Simulation summary

Compound & Symmetry & Case & Theory & Energy of formation [eV/atom] \\
\hline
Y2RuO5 & P21/c & - & r2SCAN+rVV10 & -2.90 \\
monoclinic LaNi2Ag3Sb4 & #7 & no spin & r2SCAN+rVV10 & -0.39 \\
Ba3Mo2O7 & I4/mmm & - & r2SCAN+rVV10 & -2.76 \\
triclinic Cu5InSe4 & #1 & - & r2SCAN+rVV10 & -0.27 \\
monoclinic Ba2CuTaTe5 & #14 & - & r2SCAN & -1.08 \\
orthorhombic Ca3La2N4 & #36 & - & r2SCAN & -1.17 \\
orthorhombic AgIr2O5 & #51 & - & r2SCAN & -0.73 \\
orthorhombic Li4O(O2) & #70 & - & r2SCAN & -1.67 \\
trigonal Cs2ZnSn & #152 & - & r2SCAN & -0.21 \\
monoclinic Cs5Au5HgBi4 & #10 & - & r2SCAN & -0.41 \\
orthorhombic YSc2Ge & #62 & - & r2SCAN & -0.58 \\
rhombohedral Hf2Ta5W6 & #166 & - & r2SCAN & -0.06 \\
monoclinic Cu2Ga2TaSe5 & #8 & - & r2SCAN+rVV10 & -0.54 \\
triclinic ordered CuIn0.4Ga0.5Al0.1S2 & #1 & - & r2SCAN & -0.70 \\
orthorhombic V3ZnN & #63 & - & r2SCAN & -0.65 \\
monoclinic In2GeO2 & #10 & - & r2SCAN & -1.22 \\
tetragonal AgCuFe2Se4 & #82 & - & r2SCAN & -0.33 \\
monoclinic ZnBe2Se3 & #9 & - & r2SCAN+rVV10 & -0.89 \\
orthorhombic NiSc2O4 & #36 & - & r2SCAN+U & -3.09 \\
DyCrGeO5 & C2/c & - & r2SCAN & -2.67 \\
Na15CaIn4O9F11 & Pm & - & r2SCAN & -2.52 \\
rhombohedral MoCrB4 & #166 & - & r2SCAN & -0.40 \\
AlHfVO6 & P21/c & - & r2SCAN & -3.14 \\
orthorhombic Al2HfS5 & #36 & - & r2SCAN+rVV10 & -1.41 \\
cubic Na3Cd4SbS8 & #215 & - & r2SCAN+rVV10 & -0.57 \\
triclinic CuAl2SiTe6 & #1 & - & r2SCAN+rVV10 & -0.27 \\
orthorhombic HfRu2Se6 & #58 & - & r2SCAN+rVV10 & -0.58 \\
triclinic LiSi3BO8 & #1 & - & r2SCAN & -2.85 \\
tetragonal Sc2FeCoRu2Sb2 & #115 & - & r2SCAN & -0.42 \\
trigonal SnGeC & #147 & - & r2SCAN & 0.05 \\
monoclinic Ag2HfGeO5 & #14 & - & r2SCAN & -1.86 \\
Cu2VS2 & P-1 & - & r2SCAN+rVV10 & -0.62 \\